SOGGA gives Hf6SiAs2 in P3 an electronic DOS in a window of about ±0.4 eV centered on the Fermi energy of 0.457 states/eV per atom.
rMS-RPBEl gives triclinic Al1 C4 Hf1 Ta2 in P1, No. 1 (P1 atomic arrangement with 50% mixed pairs) an electronic DOS in a window of about ±0.4 eV centered on the Fermi energy of 0.180 states/eV per atom.
PBEsol gives hexagonal Cu4 Ge1 Si1 Ti3 in P6̄, No. 174 an electronic DOS in a window of about ±0.4 eV centered on the Fermi energy of 0.527 states/eV per atom.
LDA predicts that Mo15Co in Pm-3m has an electronic DOS in a window of about ±0.4 eV centered on the Fermi energy of 0.826 states/eV per atom, a spin polarization P close to the Fermi level of -3.30 % and a largest atomic spin magnetic moment of 1.045 μB.
LDA gives triclinic Al3 Ge1 Sc2 Si1 in P1̄, No. 2 (P1̄ atomic arrangement with 0% mixed pairs) an electronic DOS in a window of about ±0.4 eV centered on the Fermi energy of 0.312 states/eV per atom.
HSE06 gives trigonal In6 N1 P3 Sb2 in P3m1, No. 156 an electronic DOS in a window of about ±0.4 eV centered on the Fermi energy of 0.074 states/eV per atom.
LDA gives trigonal Ge6 Si5 Zr1 in P3m1, No. 156 an electronic DOS in a window of about ±0.4 eV centered on the Fermi energy of 0.294 states/eV per atom.
r2SCAN predicts that orthorhombic Ba1 Ca1 Sn2 Zn2 in Imm2, No. 44 (at 1 GPa) has an electronic DOS in a window of about ±0.4 eV centered on the Fermi energy of 0.246 states/eV per atom.
r2SCAN predicts that tetragonal Cr1 Mn6 Mo3 V2 in I4mm, No. 107 (at 1.5 GPa) has an electronic DOS in a window of about ±0.4 eV centered on the Fermi energy of 0.975 states/eV per atom.
HSE06 predicts that monoclinic Pb1 Se8 Si5 in C2/m, No. 12 has an electronic DOS in a window of about ±0.4 eV centered on the Fermi energy of 0.227 states/eV per atom.
LDA gives trigonal Cr4 Se8 Ti1 in P3̄m1, No. 164 an electronic DOS in a window of about ±0.4 eV centered on the Fermi energy of 0.577 states/eV per atom, a spin polarization P close to the Fermi level of 33.74 % and a largest atomic spin magnetic moment of 2.579 μB.
vdW-DF3-opt2 predicts that Zn2PSb3 in Cmc21 has an electronic DOS in a window of about ±0.4 eV centered on the Fermi energy of 0.240 states/eV per atom.